DFT-PBEsol gives Hf3ZrP4O2 (space group Amm2) a formation energy per atom of -1.52 eV atom⁻¹.
DFT (r2SCAN) predicts that Au2Cu3 (space group C2/m) has a formation energy per atom of -0.04 eV atom⁻¹.
r2SCAN+rVV10 predicts that Pt4In (space group Imma, no. 74) has a formation energy per atom of -0.29 eV atom⁻¹.
vdW-DF-cx predicts that CsRb2Ag3As2 (space group R-3m, no. 166) (remark: doubtful: it includes the strain energy of another functional's geometry) has a formation energy per atom of -0.38 eV atom⁻¹.
hybrid DFT (HSE06) gives Sc2Rh4Au2B (space group I4/mmm, no. 139) (remark: doubtful: it includes the strain energy of another functional's geometry) a formation energy per atom of -0.87 eV atom⁻¹.
hybrid DFT (HSE06) predicts that InBiS2 (space group C2/m, no. 12) (remark: doubtful: it includes the strain energy of another functional's geometry) has a formation energy per atom of -0.44 eV atom⁻¹.
DFT (LDA) gives Rh7Zn (space group Fm-3m, no. 225) (remark: doubtful: it includes the strain energy of another functional's geometry) a formation energy per atom of -0.06 eV atom⁻¹.
DFT-PBEsol gives Cd5STe4 (space group C2/m, no. 12) a formation energy per atom of -0.30 eV atom⁻¹.
DFT-PBEsol gives CrAu3 (space group Pm-3m, no. 221) a formation energy per atom of 0.10 eV atom⁻¹.
MACE-MPA-0 (machine-learned potential) gives WPd8 (space group I4/mmm, no. 139) a formation energy per atom of -0.11 eV atom⁻¹.
rSCAN gives YAgCuPb (space group F-43m, no. 216) a formation energy per atom of -0.24 eV atom⁻¹.
MS1 predicts that Fe5Ga (space group P4/mmm, no. 123) has a formation energy per atom of -0.06 eV atom⁻¹.
DFT-PBEsol gives BaSr2S3 (space group C2/m, no. 12) a formation energy per atom of -2.17 eV atom⁻¹.
DFT (LDA) predicts that Ag2CuSiO4 (space group I-4, no. 82) (remark: doubtful: it includes the strain energy of another functional's geometry) has a formation energy per atom of -1.30 eV atom⁻¹.
optB86b-vdW gives LaCoZn (space group P-62m, no. 189) (remark: doubtful: it includes the strain energy of another functional's geometry) a formation energy per atom of -0.22 eV atom⁻¹.
hybrid DFT (HSE06) predicts that Pt8Zr (space group I4/mmm, no. 139) has a formation energy per atom of -0.61 eV atom⁻¹.
DFT-PBEsol predicts that Cu3Li (space group Pm-3m) has a formation energy per atom of -0.01 eV atom⁻¹.
hybrid DFT (HSE06) predicts that HfAgGe2 (space group P4/nmm, no. 129) has a formation energy per atom of -0.31 eV atom⁻¹.
hybrid DFT (HSE06) gives Y2MnNi4As3 (space group P-4m2, no. 115) (remark: doubtful: it includes the strain energy of another functional's geometry) a formation energy per atom of -0.85 eV atom⁻¹.
rSCAN gives NbTaGe (space group P4/nmm) (remark: doubtful: it includes the strain energy of another functional's geometry) a formation energy per atom of -0.37 eV atom⁻¹.
hybrid DFT (HSE06) gives CoPt3 (space group Cmmm, no. 65) (remark: doubtful: it includes the strain energy of another functional's geometry) a formation energy per atom of -0.36 eV atom⁻¹.
DFT-PBEsol predicts that BaFeNiP2O8 (space group R3, no. 146) has a formation energy per atom of -2.13 eV atom⁻¹.
DFT-PBEsol gives CsRbOsCl4Br2 (space group I-4m2, no. 119) a formation energy per atom of -1.20 eV atom⁻¹.
LAK gives BaSc2FeO6 (space group R-3, no. 148) (remark: doubtful: it includes the strain energy of another functional's geometry) a formation energy per atom of -2.78 eV atom⁻¹.